First-principles data

Within GGA-PBEsol, the sodium iron oxide Na2FeO3 (Cmc2_1) (under biaxial strain of +0.5% in the (001) plane) is found to have a max. atomic spin moment ms of 2.607 Bohr magnetons, a strain energy Es of 0.146 meV per atom and an avg. in-plane stress (+ = tension) of 0.483 GPa.
Within r²SCAN, the potassium nickel tin oxide K2NiSn2O6 (C222_1) is found to have a max. atomic spin moment ms of 1.650 Bohr magnetons.
Within GGA-PBEsol, the molybdenum gallium selenide Mo4GaSe8 (F-43m) (under biaxial strain of -2.4% in the (110) plane) is found to have a max. atomic spin moment ms of 0.136 Bohr magnetons, a strain energy Es of 8.661 meV per atom and an avg. in-plane stress (+ = tension) of -3.859 GPa.
the sodium vanadium nickel oxide Na4VNi3O8 (R-3m) was studied in PBE+U, where its max. atomic spin moment ms equals 1.680 Bohr magnetons.
Within GGA-PBE, the lanthanum neodymium copper oxide LaNdCuO4 (I4mm) (uniaxial strain ε = -2.4% along [110]) is found to have a max. atomic spin moment ms of 2.667 Bohr magnetons and a uniaxial tensile stress (negative in compression) of -6.466 GPa.
A 2D slab of cobalt bromide CoBr2 was studied in r²SCAN, where its max. atomic spin moment ms equals 2.591 Bohr magnetons.
Within WC, the hafnium titanium vanadium oxide Hf2TiVO8 (P2) is found to have a max. atomic spin moment ms of 0.758 Bohr magnetons.
YTiO3 (R-3c) was studied in PBEsol+U, where its max. atomic spin moment ms equals 0.830 Bohr magnetons. Measurements on YTiO3 (Pnma) find an ordered moment of 0.77 μB (powder, for Ti, low temperature, neutron diffraction).
Within GGA-PBE, the molybdenum tungsten oxide MoWO5 (Amm2) (remark: doubtful) is found to have a max. atomic spin moment ms of 0.394 Bohr magnetons.
Within PBE+U, EuNi4Cd4 intermetallic (P6_3/mmc) is found to have a max. atomic spin moment ms of 6.720 Bohr magnetons.
LiFe11O17 (Cm) was studied in PBE+U, where its max. atomic spin moment ms equals 4.280 Bohr magnetons.
Within GGA-PBEsol, the europium zinc germanide EuZn2Ge2 (I4/mmm) (under 0.5 GPa pressure) is found to have a max. atomic spin moment ms of 6.728 Bohr magnetons.